Computed values

| Compound | Symmetry | observed | Theory | Result |
|---|---|---|---|---|
| monoclinic K₂TaH₇ | C2/c, no. 15 | - | DFT (r2SCAN) | field gradient Vzz (K) 1.42 ×10²¹ V/m²; field gradient's asymmetry (K) 0.20; quadrupole coupling size (K) 2.07 MHz; highest NQR line (K) 1.04 MHz; field gradient Vzz (Ta) 33.7 ×10²¹ V/m²; field gradient's asymmetry (Ta) 0.27 |
| orthorhombic Ba₃Sn₅ | Fdd2, no. 43 | - | DFT (r2SCAN) | mean Bader basin volume (Ba) 31.2 Å³; mean Bader basin volume (Sn) 42.0 Å³ |
| monoclinic BaHfGe₂O₇ | C2, no. 5 | - | r2SCAN shifted to the HSE06 gap | refractive index at long wavelengths 1.81; electronic permittivity 3.29; refractive index at 589 nm 1.84; birefringence at long wavelengths 0.044; birefringence at 589 nm 0.046; Abbe number 49 |
| orthorhombic MnFe₂Pt₅ | Cmmm, no. 65 | - | DFT (r2SCAN) | nearest neighbours (Mn–Pt) 2.65 Å; nearest neighbours (Fe–Pt) 2.71 Å |
| Th6Mn23-type Y6Fe23 | Fm-3m | saturation moment per atom 1.49 μB (Th6Mn23 type, bulk magnetization) | DFT (r2SCAN) | magnetisation 1.43 T; spin polarisation at Fermi level -9 % |
| orthorhombic Cu₅GaGe | Cmcm, no. 63 | - | DFT (r2SCAN) | colour CIELAB (L*) 80; colour CIELAB (a*) 4; colour CIELAB (b*) 3; colour CIELAB (C*) 5 |
| orthorhombic Mg₁₄CoVO₁₆ | Pmmm, no. 47 | - | DFT (r2SCAN) | Neel temperature 94 K; mean field temperature 229 K; Curie Weiss temperature -200 K; magnon bandwidth 44 meV; fastest magnon speed 23 km/s |
| orthorhombic BiAsS₃ | Pnma, no. 62 | - | r2SCAN+rVV10 | shear modulus 13.6 GPa; Young's modulus 35.2 GPa; Poisson ratio 0.29; density 5.38 g/cm³; hydrostatic bulk modulus 24.1 GPa; universal anisotropy index 2.4 |
| Hf3Cu4Sn2 | P-62m | - | DFT (r2SCAN) | electrons per atom (filled shells, Sn 5p) 3.2; band centre from the Fermi level (filled shells, Sn 5p) -3.48 eV |
| orthorhombic Mg₅Ag₂In₂ | Cmce, no. 64 | - | DFT (r2SCAN) | interband ε2 (0.5 eV) 142; interband ε2 (0.75 eV) 79; interband ε2 (1 eV) 56; interband ε2 (1.25 eV) 41; interband ε2 (1.5 eV) 29; interband ε2 (2 eV) 14 |
| γ-K₅YbMo₄O₁₆ | - | - | DFT (r2SCAN) | site moments (Yb) 0.94 μB |
| monoclinic Ga₂Si₂O₇ | C2/m, no. 12 | - | DFT (r2SCAN) | nearest neighbours (Si–O) 1.59 Å; nearest neighbours (Ga–O) 1.92 Å |